Calculated properties

* In2Ga5Bi7 (space group R3m): DFT-LDA (remark: doubtful: it includes the strain energy of another functional's geometry) ΔEf 0.1 eV per atom
* RaZn₂P₂ (space group P3̄m1, No. 164): r2SCAN meta-GGA cell volume per atom 23 Å3/atom
* Sr₂SnTe₃ (space group P3̄m1, No. 164): r2SCAN meta-GGA calculated Eg^dir 1.654 eV
* Ga₄C₂SSe (space group I4̄, No. 82): DFT (PBEsol) (remark: without LO-TO splitting) highest phonon wavenumber at q = 0 (without LO–TO splitting) 715 cm-1
* ZrTaSnSe₆ (space group Cm, No. 8): r2SCAN meta-GGA (remark: doubtful: it includes the strain energy of another functional's geometry) ΔEf -0.9 eV per atom
* Ba₂TaNbO₇ (space group Amm2, No. 38): HSE06 hybrid DFT calculated energy band gap 4.1 eV
* Zr2Ti4GeAs2 (space group Amm2), at 4.5 GPa: r2SCAN meta-GGA cell parameter a 3.643 Å, lattice parameter b 12.20 Å, unit cell dimension c 6.964 Å, mass per unit volume 6.401 g cm⁻³, mean distance to the closest neighbouring atom 2.623 Å, shortest Ti–X distance (X in the first shell) 2.481 Å
* In₂NbVO₈ (space group P2, No. 3): DFT (PBEsol) calculated energy band gap 2.1 eV
* Bi₆O₈Te (space group R3̄, No. 148): MACE-MPA-0 (machine-learned potential) GH 17.72 GPa, VRH Young's modulus 44.42 GPa, single-crystal elastic constant C11 62.56 GPa, single-crystal elastic constant C12 19.36 GPa, single-crystal elastic constant C13 12.92 GPa, single-crystal elastic constant C33 55.87 GPa
* Zn₂HgTe₃ (space group P1, No. 1), [001] axis strained uniaxially by +1.2%: HSE06 hybrid DFT calculated energy band gap 0.6 eV
* MnNi₃Ga₂ (space group P3̄m1, No. 164), 120° spiral spin structure: DFT-LDA net magnetization 0.0 μB/atom
* Zr₂TaNi₄Si₄ (space group Imm2, No. 44): r2SCAN meta-GGA electronic density of states near the Fermi level (within about 0.4 eV) 0.446 states/eV per atom
* Nb₂CrMn₃Ru₆ (space group C2/m, No. 12): r2SCAN meta-GGA calculated energy band gap 0.0 eV
* LaNi₇O₁₂ (space group Im3̄, No. 204), external pressure of 6 GPa: DFT (PBEsol) electronic density of states near the Fermi level (within about 0.4 eV) 0.670 states/eV per atom, spin polarization near EF -18.95 %, highest spin magnetic moment among all atomic sites 0.434 μ_B
* IrSi₂ (space group Fm3̄m, No. 225): SevenNet-0 (machine-learned potential) single-crystal elastic constant C11 181.2 GPa, single-crystal elastic constant C12 181.2 GPa, single-crystal elastic constant C44 11.21 GPa
* Fe₅GaSn₂ (space group P4/mmm, No. 123): r2SCAN meta-GGA net magnetization 1.6 μB/atom